At the GW (G₀W₀@r2SCAN) level, triclinic MnNa2P2O7 (P-1) shows a calculated largest spacing between adjacent energy levels near the Fermi level of 5.929 eV and a calculated energy gap between occupied and unoccupied states of 5.929 eV.